DFT results

Ga on Hf's site near the interface of amorphous HfO2 on amorphous InGaZn4O7, 0.4 Å into the amorphous HfO2 from interface 2, at a site bonded to 7 O / HSE06 hybrid DFT (remark: one site in one model; this method missed its lab check) / isotropic hyperfine coupling constant A_iso of the 17O nucleus with the most spin density, charge state 0: -56.0 MHz
Mg on Hf's site near the interface of amorphous HfO2 on amorphous SiO2, 0.2 Å into the amorphous SiO2 from interface 2, at a site bonded to 7 O / HSE06 hybrid DFT (remark: one site in one model; this method missed its lab check) / isotropic hyperfine coupling constant A_iso of the 17O nucleus with the most spin density, charge state -1: -46.8 MHz
O_i near the SiO2/Si0.75Ge0.25(001) interface, Si0.75Ge0.25 coherently strained to Si, depth of 2.4 Å in amorphous SiO2 from interface 1, 2 Si neighbor(s) in charge state 0, 2 Si neighbor(s) in charge state -2 / HSE06 hybrid DFT (remark: one site in one model; the defect moves or rebonds away from this site; its depth differs with its charge; this method missed its lab check) / isotropic hyperfine coupling constant A_iso of the 17O nucleus with the most spin density, charge state -1: -42.5 MHz
interstitial O near the interface of amorphous HfO2 on amorphous InGaZnO4, 0.8 Å into the amorphous HfO2 from interface 2, bonded to 1 Hf + 1 In + 1 O at charge 0, bonded to 3 Hf + 1 In at charge -2 / HSE06 hybrid DFT (remark: one site in one model; this method missed its lab check) / isotropic hyperfine coupling constant A_iso of the 17O nucleus with the most spin density, charge state -1: -66.7 MHz
In-on-Si substitutional defect near the amorphous SiO2/amorphous InGaZnO4 heterointerface, d = 5.8 Å from interface 2 into a-SiO2, local coordination 4 × O / HSE06 hybrid DFT (remark: one site in one model; this method missed its lab check) / isotropic hyperfine coupling constant A_iso of the 17O nucleus with the most spin density, charge state 0: -62.9 MHz